| crystal | space group | system | theory | calculated energy band gap [eV] | experiment |
|---|---|---|---|---|---|
| PbSr3O4 | Amm2 | - | HSE | 2.68 | - |
| MoSi2-type Au2Al | I4/mmm | - | GGA-PBEsol | 0.00 | Au2Al (phase not stated): band gap 0 eV (metallic, no gap) |
| Ga5IrLa | P4/mmm | - | HSE | 0.00 | - |
| In6PAs5 | P3m1 | - | HSE | 0.56 | - |
| Ti2InC | P63/mmc | +2.4% biaxial strain in the (10-10) plane | GGA-PBEsol | 0.00 | unstrained Ti2InC (P63/mmc): band gap 0 eV (a metal, no gap) |
| BaLiAs | P63/mmc | - | SOGGA11-X | 3.01 | - |
| Ti5Si | R32 | - | LDA | 0.00 | - |
| InSbSeTe2 | C2/m | - | BEEF-vdW | 0.15 | - |
| AgCs2Br | P4/mmm | - | evGW0@r²SCAN | 2.20 | - |
| Ga2Zr3Ti | Fmm2 | - | LDA | 0.00 | - |
| Ga2Pd3 | I4/mmm | - | vdW-DF-C09 | 0.00 | - |
| SnMg4SiO8 | I-4 | - | ωB97X | 9.71 | - |
| CuAu-ordered AlGaN2 | P-4m2 | under +3.38% shear between [100] and [001] | HSE | 4.11 | - |
| PdGe | P213 | - | HSE | 0.00 | - |
| Al4AgCaGe2 | R-3m | - | r²SCAN+rVV10+SOC | 0.00 | - |
| Hg6CdTe7 | R3m | in the MgHg6Te7 lattice | GGA-PBEsol | 0.00 | - |
| AgTi2Zr | P4/mmm | - | HSE | 0.00 | - |
| ZnAg2SiSe4 | Pmn21 | - | GGA-PBEsol | 0.46 | - |
| Sr2Ni2OSe2F2 | I4/mmm | at 12 GPa | PBEsol+DMFT | 2.56 | - |
| Al4NPSbAs | I-4 | - | HSE | 1.42 | - |
| Ti2HfSiO8 | Cmm2 | under 4.5 GPa pressure | HSE | 3.43 | - |
| Ca2Cu4Se3S | Cm | - | r²SCAN+rVV10 | 1.26 | - |
| Cd2SeTe | Pmm2 | - | BEEF-vdW | 0.39 | - |
| Cd4MgSe5 | R3m | biaxially strained by +2.4% in the (0001) plane | mTASK | 2.35 | - |